First-principles data

Formula; Symmetry; Method; Mixing energy relative to InGaAl2P4 and ScGaAl2P4 in the Pm structure [meV/atom]; Hole effective mass m_h* harmonically averaged over directions [m₀]
Al6Ga3InSc2P12; P1, no. 1; DFT-LDA; 0.198; 0.400